Simulation summary

Task: estimate the PBEsol result for CdLa₂Si₂ (No. 71).
Answer: theoretical energy band gap 0.00 eV

Task: estimate the r2SCAN result for CaZn2AlSi (Imm2).
Answer: theoretical energy band gap 0.00 eV